HSE06 hybrid DFT gives adsorbed Y atom (Y_ad) on free-standing monolayer 1T-SnS2 (remark: a shallow level, mostly set by the cell's size; depends on the cell's size; such values missed their lab check) a (0/+) CTL above the VBM of 2.10 eV, a (0/+) CTL below the CBM of 0.42 eV and a (+1/0) transition level referenced to vacuum of -5.34 eV.

r2SCAN+rVV10 gives an in-plane Se divacancy in free-standing monolayer 2H-WSe2 (remark: such values missed their lab check) a (-/0) CTL above the VBM of 1.35 eV, a (-/0) CTL below the CBM of 0.36 eV, a (0/-1) transition level referenced to vacuum of -4.00 eV, a (2-/-) CTL above the VBM of 2.16 eV, a (2-/-) CTL below the CBM of -0.45 eV and a (-1/-2) transition level referenced to vacuum of -3.19 eV.

HSE06 hybrid DFT predicts that Re on Si's site in beta-Si3N4 [P63/m] (remark: spin-orbit coupling matters here, and is left out; less sure for a partly filled d or f shell; the host's gap may be too narrow) has a (3-/-) CTL above the VBM of 4.56 eV, a (3-/-) CTL below the CBM of 1.21 eV, a (4-/3-) CTL above the VBM of 4.74 eV and a (4-/3-) CTL below the CBM of 1.03 eV.

DD-r2SCAN predicts that an As-on-B antisite in cubic BAs (ground-state structure at each charge state q) (remark: not checked against measurements) has a (+/2+) CTL above the VBM of 0.77 eV, a pressure coefficient of the (+2/+1) transition level relative to the valence band maximum of 4 meV/GPa and a ∂(E_CBM − ε(+2/+1))/∂P of -10 meV/GPa.